transition-state theory on rev-vdW-DF2 with r2SCAN+rVV10's prefactor gives a single P adatom on clean NiAl(110) (remark: the same calculation in r2SCAN+rVV10 missed its lab check on barriers) a surface-diffusion hop rate per path, lowest-barrier direction, 25 °C of 85 s⁻¹, a surface-diffusion hop rate per path, lowest-barrier direction, 100 °C of 13000 s⁻¹, a surface-diffusion hop rate per path, lowest-barrier direction, 250 °C of 4.1e+06 s⁻¹ and a surface-diffusion hop rate per path, lowest-barrier direction, 400 °C of 9.8e+07 s⁻¹.
transition-state theory on RPBE gives one Pt adatom on the Co(0001) surface biaxially compressed by 1.5% (remark: not checked against measurements) a surface-diffusion hop rate per path, lowest-barrier direction, 25 °C of 8.9e+09 s⁻¹ and a surface-diffusion hop rate per path, lowest-barrier direction, 100 °C of 2.5e+10 s⁻¹.